Simulation summary

crystal; space group; system; functional; remark; direction-averaged hole mass mh (harmonic mean) [m₀]
ordered AlAs0.5P0.5; R3m; -; PBE+D3(BJ); -; 0.287
MgLa2TiO6; P2_1/c; applied [010]–[100] shear of +2.25%; PBEsol; doubtful; 1.143
PAsO4; Pnma; biaxially strained by -1.6% in the (001) plane; r2SCAN+rVV10; doubtful; 2.913
Mg2SnSiN4; I-4; biaxially strained by +3% in the (100) plane; PBEsol; doubtful; 1.121